NaSc2HfO2N2 in R-3m, no. 166 was studied in r2SCAN+rVV10, for the best-conducting or the mean polarisation, where its photon energy at which the interband ε_2 reaches 1 for the best-conducting or the mean polarization equals 1.51 eV.
HgSnS in P21/m, no. 11 was studied in r2SCAN, for the best-conducting or the mean polarisation, where its photon energy at which the interband ε_2 reaches 1 for the best-conducting or the mean polarization equals 0.34 eV.
CaYHf2N4 in R-3m, no. 166 was studied in r2SCAN, for the best-conducting or the mean polarisation, where its photon energy at which the interband ε_2 reaches 1 for the best-conducting or the mean polarization equals 0.44 eV and its energy of the first plasmon for the polarisation of highest conductivity or averaged over polarisations equals 1.78 eV.
2H-NbSe2 was studied in r2SCAN, for the best-conducting or the mean polarisation, where its photon energy at which the interband ε_2 reaches 1 for the best-conducting or the mean polarization equals 0.96 eV.
Within r2SCAN, for the best-conducting or the mean polarisation, LaHfN2 in R-3m, no. 166 is found to have a photon energy at which the interband ε_2 reaches 1 for the best-conducting or the mean polarization of 0.52 eV and an energy of the first plasmon for the polarisation of highest conductivity or averaged over polarisations of 2.10 eV.